## Y2RhSn in P21/m, (100) surface, 5.8 Å film
hybrid DFT (HSE06) results
electronic DOS in a window of about ±0.2 eV centered on the Fermi energy: 0.608 states/eV per atom

## Co3Ru in P-3m1, #164, (10-10) surface, 8.9 Å thick layer
DFT (PBEsol) results
electronic DOS in a window of about ±0.2 eV centered on the Fermi energy: 1.024 states/eV per atom
spin polarization near EF: -34.51 %
largest on-site spin moment: 1.851 μ_B

## CuAgHf2 in P4mm, #99, (110) surface, 14.1 Å thick layer
GAM results
electronic DOS in a window of about ±0.2 eV centered on the Fermi energy: 0.665 states/eV per atom

## AuCaAs in P-6m2, #187, (11-20) surface, 15.2 Å thick layer
hybrid DFT (HSE06) results
electronic DOS in a window of about ±0.2 eV centered on the Fermi energy: 0.170 states/eV per atom